With CCSD(T) with measured sublimation enthalpies, we obtain for the reaction Rh(C2H4)2(acac)(g) + 3 (CH3)2NNH2(g) → Rh(s) + 3 CH3NCH2(g) + 2 C2H4(g) + 3 HCN(g) + 2 CO(g) + 13/2 H2(g) (acac: acetylacetonate) a reaction enthalpy ΔH at T = 298 K of 5.36 eV. With ωB97M(2) with measured sublimation enthalpies, we obtain for the reaction 2 AlH3(N(CH3)3)(g) + MoI4(g) → Mo(s) + 2 AlHI2(g) + 2 N(CH3)3(g) + 2 H2(g) (remark: the same calculation in ωB97M-V missed its lab check) a reaction enthalpy ΔH at T = 298 K of -2.42 eV. Calculations on the reaction Ru(cymene)(chd)(g) + CH3OH(g) + 33/2 O2(g) → Ru(s) + 17 CO2(g) + 13 H2(g) (chd: 1,3-cyclohexadiene, cymene: p-cymene) with ωB97M-V with measured sublimation enthalpies (remark: this method missed its lab check) yield a reaction enthalpy ΔH at T = 298 K of -67.00 eV. Calculations on the reaction Ir(EtCp)(chd)(g) + 9/2 CH3CH2OH(g) → Ir(s) + 9/2 CH3CHO(g) + 13/2 C2H4(g) (chd: 1,3-cyclohexadiene) with CCSD(T) with measured sublimation enthalpies yield a reaction enthalpy ΔH at T = 298 K of 4.94 eV.